Calculated properties

Calculations on the product complex of the gas-phase silylation MoOF4 + SiHCl3 → MoO(SiCl3)F3 + HF (singlet) with ωB97X-D3(BJ) yield a Mo-F distance (bond that the reaction breaks) of 2.49 Å, a Mo-F Mayer bond order (bond that the reaction breaks) of 0.22, a H-Si distance (bond that the reaction breaks) of 2.87 Å, a H-Si Mayer bond order (bond that the reaction breaks) of 0.00, a Mo-Si distance (bond that the reaction forms) of 2.58 Å and a Mo-Si Mayer bond order (bond that the reaction forms) of 0.87.